Computed values

compound & system & theory & net spin on the atom (in its Voronoi cell) [electrons] & net s spin on the atom (in its PAW sphere) [electrons] & net p spin on the atom (in its PAW sphere) [electrons] \\
\hline
elemental silicon & nearest-neighbor Ga$_\text{Si}$–Al$_\text{Si}$ pair, charge -1, spin 1/2, about C3v symmetry, nucleus: Si with 4 Si at 2.35 to 2.36 Å, 7.85 Å from the atom with the most spin, mean of 3 alike & HSE06 hybrid DFT & 0.010 & 0.001 & 0.004 \\